* rock-salt TiN in Fm-3m: HSE03 density of states within about 0.4 eV of the Fermi energy 0.342 states/eV per atom
* Heusler MnCo$_2$Sn, Pd substituting for Mn ($\mathrm{Pd_{Mn}}$), sublattice concentration 1/8: optPBE-vdW density of states within about 0.4 eV of the Fermi energy 0.491 states/eV per atom, spin polarization near the Fermi level 18.20 %, total spin magnetic moment of the cell 38.9 μB, largest atomic spin magnetic moment 3.211 μB